Within DFT (r2SCAN), interstitial H at the coincidence interface of tetragonal MoSi2(110) with N-terminated TiN(111) (energetically preferred interstitial site, solute coverage of one atom per 0.71 nm², surface unit cells matched 4:9, relative rotation 0.1°, 0.9% and 0.6% strain on TiN) (remark: not checked against measurements; an idealized interface, with no sites tried inside the TiN) is found to have an energy of the segregated solute minus that of the solute at an interstitial site in bulk MoSi2 of -1.39 eV.
Within DFT (r2SCAN), interstitial N at the (112)[1-10] symmetric tilt grain boundary in C11b MoSi2 (one solute atom per 0.82 nm²) (remark: not checked against measurements) is found to have a most negative segregation energy from an interstitial site in bulk MoSi2 (negative if segregation is favoured) of -1.57 eV.